DFT results

[ωB97X-D3(BJ)] an intermediate of the gas-phase ligand exchange Cu(iPr-amd) + Al(N(CH3)2)3 → Cu(N(CH3)2) + Al(N(CH3)2)2(iPr-amd), singlet, with both the old and the new bonds; iPr-amd: N,N'-diisopropylacetamidinate: Al-N internuclear distance for the bond formed in going from reactants to products = 1.94 Å, Al–N Mayer BO (bond made in the reaction) = 0.78
[B3LYP-D4/C-PCM] the second transition state in the aqueous cleavage of the Al-N bond of AlCl2(H2O)-NHAl(OH)2(H2O) (a cluster model of AlN) by H3PO4, 3 further explicit waters, etchant at 1 mol/L, a path on which the metal first binds the new group; at this point: Al-N breaks: distance between the central Al and the leaving N = 3.049 Å, magnitude of the imaginary frequency ν‡ = 94 cm-1
[B3LYP-D4/C-PCM] Al(NH₂)₂(NH₃)-NHAl(NH₂)₂(NH₃) cluster model of AlN at the intermediate of its aqueous Al-N bond cleavage by HF with H₃O⁺, 3 further explicit waters, etchant at 1 mol/L, its parts already together, a path on which the metal first binds the new group; at this point: with the bond whole and a new group other than water on the metal: distance between the central Al and the leaving N = 2.005 Å